First-principles data

Q: What does GGA-PBEsol give for HfPtAl in P-62m (r2SCAN structure)?
A: The product ρλ of resistivity and mean free path (constant mean free path, along a) is 25.7 ×10⁻¹⁶ Ω m², the product ρλ of resistivity and mean free path (constant mean free path, along c) is 8.72 ×10⁻¹⁶ Ω m² and the product ρλ of resistivity and mean free path (constant mean free path, from the conductivity's mean over directions) is 15.6 ×10⁻¹⁶ Ω m².

Task: estimate the ωB97M-V//ωB97X-D3(BJ) result for the gas-phase reaction e + ZrF3(NH2) → ZrF2(NH2) + F⁺ + 2e (remark: not checked against measurements).
Answer: thermochemical threshold energy at 0 K 24.11 eV

Task: estimate the HSE06 ΔSCF on r²SCAN+rVV10 geometries result for a Mg atom (bonded to 2 C, and to 4 O of the surface) of intact adsorbed MgCp2 on amorphous Al2O3 bearing 7.2 OH groups per square nanometer (coverage 0.90 per nm²) (remark: its lab check passed, but had no case like this; one small patch, and a learned potential made the glass; the surface is metastable, as it has a lower form; partly dissociated, with a bond stretched by over 18%; its calibration, in a metal, may not carry over; a bond of the surface opens).
Answer: core-level Mg 2p3/2 binding energy (from the vacuum level of the adsorbate-free surface, calibrated to one measured line) 55.61 eV

Q: What does r²SCAN+rVV10 give for a gain peak (mostly the symmetric Ge-H stretch of GeH3 bonded to Ge) in the infrared difference spectrum (after less before, reacting groups only, field normal to the surface, 20 cm-1 line width) of the step GeH4(g) → GeH3* + H* (at the two atoms of one dimer (bare Si and bare Ge)) on otherwise hydrogen-saturated 2×1 silicon (001) surface (2.4 nm² cell) (remark: the product may have lower forms)?
A: The harmonic wavenumber is 2118 cm-1.

Q: What does r²SCAN + transition-state theory give for H_i in a melt-quenched a-InGaZnO4 model, dT/dt = -3 K/ps during the quench (168-atom sample no. 5) (remark: a learned potential made the glass; not checked against measurements)?
A: The ratio of the proton's diffusivity to the deuteron's (at 100 °C) is 2.5, the ratio of the proton's diffusivity to the deuteron's (at 200 °C) is 2.1, the ratio of the proton's diffusivity to the deuteron's (at 300 °C) is 1.8 and the ratio of the proton's diffusivity to the deuteron's (at 400 °C) is 1.6.

Q: What does ωB97M-V//ωB97X-D3(BJ) give for electron-impact ion-pair formation of As⁺ and O⁻ from gas-phase AsO (remark: not checked against measurements; an atom's spin-orbit lowering may be too small)?
A: The thermochemical threshold energy at 0 K is 13.00 eV.

Q: What does dielectric-dependent range-separated hybrid r²SCAN give for Co adatom on free-standing monolayer phosphorene?
A: The highest stable charge is 1 e and the lowest stable charge is -1 e.

Task: estimate the r²SCAN-D4//rev-vdW-DF2 result for crystalline Ir(acac)3 (molecular crystal, space group P21/c, 4 formula units per primitive cell, hypothetical packing copied from the Cr analogue) (remark: the same calculation in rev-vdW-DF2 missed its lab check on differences between like compounds; melting and decomposition are ignored; this method overstates metal-organics' vapor pressures, on average over tenfold).
Answer: log10 of the vapor pressure in Pa (25 °C) -4.1, log10 of the vapor pressure in Pa (125 °C) 1.6, log10 of the vapor pressure in Pa (175 °C) 3.5, log10 of the vapor pressure in Pa (225 °C) 5.0 and sublimation temperature at a vapor pressure of 1 Torr 410 K

Task: estimate the HSE result for the O_N–V_Al pair in wurtzite AlN in P6_3mc (charge -1, spin 1/2, about C1 symmetry, nucleus: Al with 4 N at 1.86 to 1.89 Å, 1.86 Å from the atom with the most spin).
Answer: quadrupole coupling eQVzz/h of ²⁷Al 2.78 MHz, field-gradient asymmetry η 0.74, net spin on the atom (in its Voronoi cell) 0.001 electrons, net s spin on the atom (in its PAW sphere) -0.003 electrons, net p spin on the atom (in its PAW sphere) -0.005 electrons and net d spin on the atom (in its PAW sphere) 0.005 electrons

Task: estimate the optB88-vdW//rev-vdW-DF2 result for the reaction CCHCC* → CHCC* + C* on Ru(0001) (remark: the same calculation in rev-vdW-DF2 missed its lab check).
Answer: activation barrier from the adsorbed reactant 1.08 eV

Q: What does GGA-PBEsol give for Zr2CuSi4 in Cmcm (r2SCAN structure, axes c < a < b)?
A: The ballistic conductance per area (across the (111) plane) is 0.334 ×10¹⁵ S/m².

Q: What does r²SCAN+rVV10//rev-vdW-DF2 give for the reaction SiH3I* → SiH3* + I* on Si-terminated C54-TiSi2(111) precovered with 15.4 Si per nm² (1.36 nm² cell) (remark: the same calculation in rev-vdW-DF2 missed its lab check on clean surfaces' barriers; the surface itself rearranges; the layer is metastable; the clean surface's value is doubtful)?
A: The energy of the transition state less that on the clean surface, both relative to the gas is -0.04 eV.